At the rev-vdW-DF2 level, solid Ho(C5H4SiMe3)3 (C5H4SiMe3 has SMILES C[Si](C)(C)c1cc[cH-]c1) (molecular crystal, space group Pbca, 8 formula units per primitive cell) (remark: this method missed its lab check on differences between like compounds; this functional's sublimation energies depend on the pseudopotentials) shows an energy of sublimation in the static-lattice approximation of 156.7 kJ/mol, a ΔH$_{sub}$(298 K) estimated as ΔE$_{static}$ − 2RT of 151.7 kJ/mol, a static sublimation energy without molecular relaxation of 165.2 kJ/mol and an energy change on relaxing an isolated molecule from its crystal geometry of -8.6 kJ/mol.
At the r2SCAN+rVV10//rev-vdW-DF2 level, solid Fe(C17H29)(P5) (C17H29 has SMILES CC(C)(C)c1cc(C(C)(C)C)[c-](C(C)(C)C)c1) (molecular crystal, space group P21/c, 4 formula units per primitive cell) (remark: the same calculation in rev-vdW-DF2 missed its lab check on differences between like compounds) shows an energy of sublimation in the static-lattice approximation of 135.6 kJ/mol and a ΔH$_{sub}$(298 K) estimated as ΔE$_{static}$ − 2RT of 130.7 kJ/mol.
According to PBE0-D4//rev-vdW-DF2, solid La(C13H28N3)3 (C13H28N3 has SMILES CC(C)N=C([N-]C(C)C)N(C(C)C)C(C)C) (molecular crystal, space group P21/c, 4 formula units per primitive cell, hypothetical packing copied from the Ce analogue) (remark: the same calculation in rev-vdW-DF2 missed its lab check on differences between like compounds) has an energy of sublimation in the static-lattice approximation of 143.3 kJ/mol, a ΔH$_{sub}$(298 K) estimated as ΔE$_{static}$ − 2RT of 138.4 kJ/mol and a D4 London dispersion contribution to the sublimation energy (no vibrations) of 187.6 kJ/mol.
According to r2SCAN+rVV10//rev-vdW-DF2, solid Ti(C9H19O4Si2)2(OSiMe3)2 (C9H19O4Si2 has SMILES C[Si](C)(C)OC(=O)C=C([O-])O[Si](C)(C)C) (molecular crystal, space group C2/c, 2 formula units per primitive cell, hypothetical packing copied from the Zr analogue) (remark: the same calculation in rev-vdW-DF2 missed its lab check on differences between like compounds) has an energy of sublimation in the static-lattice approximation of 135.1 kJ/mol and a latent heat of sublimation at 298 K of 131.0 kJ/mol.